Computed values

[r²SCAN] SrIr2Sb2 in C2/m, 121Sb Mössbauer spectrum: δIS (Sb, rel. to InSb) = 1.27 mm/s, eQV_zz(Sb) = -8.34 mm/s, Vzz(Sb) = 19.0 ×10²¹ V/m², η of the EFG at Sb = 0.04
[r²SCAN] TlBa4SbO8 in Cmmm, 121Sb Mössbauer spectrum: δIS (Sb, rel. to InSb) = 7.66 mm/s, eQV_zz(Sb) = 0.05 mm/s, Vzz(Sb) = -0.118 ×10²¹ V/m², η of the EFG at Sb = 0.47
[r²SCAN] Ti6GaSb2 in P-62m, 121Sb Mössbauer spectrum: δIS (Sb, rel. to InSb) = 2.21 mm/s, eQV_zz(Sb) = -2.38 mm/s, Vzz(Sb) = 5.43 ×10²¹ V/m², η of the EFG at Sb = 0.00
[r²SCAN] SrRuRhSb2 in I-4m2, 121Sb Mössbauer spectrum: δIS (Sb, rel. to InSb) = 1.24 mm/s, eQV_zz(Sb) = -4.72 mm/s, Vzz(Sb) = 10.8 ×10²¹ V/m², η of the EFG at Sb = 0.61